DFT results

| compound | space group | case | functional | calculated minimum direct band gap [eV] |
|---|---|---|---|---|
| SrSnZr2O6 | R3 | at 8 GPa | DD-r2SCANH | 4.535 |